DFT results

Calculations on TiO2 (structure type: anatase) ((001) film clamped to the lattice of CaRuO3, space group I41/amd, the ideal anatase cell's axes a ≤ b) with r²SCAN+rVV10 (remark: this method missed its lab check; r2SCAN+rVV10 missed a lab check of how strain shifts anatase's soft mode) yield a soft-mode frequency along the a axis of 211 1/cm, a soft-mode frequency along the b axis of 211 1/cm, a soft-mode frequency (E ∥ c) of 349 1/cm, a relative weight of the soft mode in the phonon part of the permittivity (E ∥ a) of 0.90, a soft-mode fraction of the ionic dielectric constant along b of 0.90 and a Δε_soft/ε_ion along c of 1.
Calculations on Ruddlesden-Popper Sr3Ti2O7 with 2 Al for Ti and 1 O vacancy in 2 formula units (lowest arrangement found, stress-free, space group Cmmm, the ideal Ruddlesden-Popper cell's axes a ≤ b) with r²SCAN+rVV10 (remark: this method missed its lab check) yield a soft-mode frequency along the a axis of 192 1/cm, a soft-mode frequency along the b axis of 192 1/cm, a soft-mode frequency (E ∥ c) of 203 1/cm, a relative weight of the soft mode in the phonon part of the permittivity (E ∥ a) of 0.18, a soft-mode fraction of the ionic dielectric constant along b of 0.18 and a Δε_soft/ε_ion along c of 0.39.